Simulation summary

According to r2SCAN+SOC, Zr<sub>3</sub>Co<sub>2</sub>Rh (No. 123) has a magnetic polarization J (spin only) of 0.29 T.
At the r2SCAN+SOC level, W<sub>2</sub>Fe<sub>21</sub>B<sub>6</sub> (No. 225) shows a magnetic polarization J (spin only) of 1.78 T.
According to r2SCAN+SOC, B20 MnSi (P213) has a magnetic polarization J (spin only) of 1.00 T. Experiment gives MnSi (P213) a saturation magnetisation of 0.205 T (B20, bulk).
At the r2SCAN+SOC level, FeRh<sub>5</sub>Al<sub>4</sub> (No. 123) shows a magnetic polarization J (spin only) of 0.38 T.